Simulation summary

According to r2SCAN ΔSCF on r2SCAN+rVV10 geometries, a Si atom (in C3H9ClSbSiTe; bonded to 3 C and Te) of the adsorbed product of the step O-SbCl2* + Te(SiMe3)2 → O-SbCl(Te(SiMe3))* + SiMe3Cl (earlier: SbCl3 binds at O-H and loses Cl as HCl) on α-cristobalite SiO₂(101) surface with 4.9 single silanol groups per nm² (adsorption density 0.61 nm⁻²) (remark: not checked against measurements; the product may have lower forms) has an initial-state part of the Si 2p3/2 shift (relative to Si bonded to 3 C and Te in gaseous Te(SiMe3)2) of 0.42 eV.

According to r2SCAN ΔSCF on r2SCAN+rVV10 geometries, a Si atom (bonded to H and 3 N) of intact adsorbed SiH(NMe2)3 on bare C54-phase TiSi₂(001) (adsorption density 0.64 nm⁻²) (remark: not checked against measurements; the thin slab distorts; the surface is metastable, as it has a lower form) has an initial-state part of the Si 2p3/2 shift (relative to Si bonded to H and 3 N in gaseous SiH(NMe2)3, after adding the adsorbate-free surface's work function) of 1.36 eV.